Calculated properties

* Ba3Au (space group Cmcm): DFT (PBEsol) (remark: without LO-TO splitting) highest optical phonon frequency at Γ 88 cm⁻¹
* ReSi5N8 (space group P1), close pair: HSE06 hybrid DFT (remark: doubtful: the reference from which the result counts may be unsound) pair interaction energy (negative = attractive) -1.259 eV
* monoclinic LaCu2F6 (space group C2/m), (110) face, thickness t = 7.4 Å: r2SCAN meta-GGA ionization potential 5.06 eV
* orthorhombic IrB (space group Pnma), (001) face, thickness t = 8.1 Å: SCAN+rVV10 (remark: doubtful: it includes the strain energy of another functional's geometry) surface energy per unit area 2.95 J/m²
* monoclinic CdSb2Se4 (space group C2/m), point defect Hg_{Sb}, 1 in every 12 substituted: rev-vdW-DF2 theoretical widest band gap in the vicinity of the Fermi level 0.484 eV, theoretical electronic gap between occupied and empty levels 0.000 eV
* rhombohedral RbBrF2 (space group R-3m), (11-20) face, thickness t = 6.8 Å: r2SCAN+D3(BJ) electron affinity (EA) 2.80 eV
* cubic Hf2Co6B (space group Fm-3m): DFT (PBEsol) average volume per atom 11.4 Å³/atom
* hexagonal Zr5CdPb3 (space group P6_3/mcm), neutral point defect Cd_{Pb}, 36-atom supercell: r2SCAN meta-GGA mean density of states in a window of roughly ±0.4 eV centred on EF 0.784 states/eV per atom
* tetragonal SrLiAgO2 (space group P-4m2): GW (G₀W₀@r2SCAN) theoretical energy gap 3.20 eV
* tetragonal CaScTiPt2 (space group I-4m2): DFT (PBEsol) mean density of states in a window of roughly ±0.4 eV centred on EF 0.769 states/eV per atom
* orthorhombic B3Si (space group Imma), point defect Ni_{Si} (site 1 of 2), 1 in every 8 substituted: MACE-MPA-0 (machine-learned potential) substitution energy 1.12 eV
* triclinic Zn4Sn3GeN8 (space group P1): PET-OMat-S+D3(BJ) (machine-learned potential) S-wave velocity of the polycrystalline material 3.344 km s⁻¹, elastic-constant Debye temperature TD 471.6 K
* rhombohedral SnSb2Te4 (space group R-3m), point defect Cd_{Sn}, 1 in every 4 substituted: r2SCAN+rVV10 substitution energy -0.19 eV
* tetragonal RuPt (space group P4/mmm), (110) face, thickness t = 7.6 Å: WC+SOC mean density of states in a window of roughly ±0.2 eV centred on EF 1.517 states/eV per atom
* Hf6Sb2As, (10-10) film, ~13 Å thick, indexed on the ordered crystal's axes, outermost Hf replaced by Nb: MGGAC workfunction 4.19 eV
* In2Al (space group C2/c), (001) surface, 13.3 Å film: r2SCAN+D3(BJ)-ATM+SOC workfunction 4.01 eV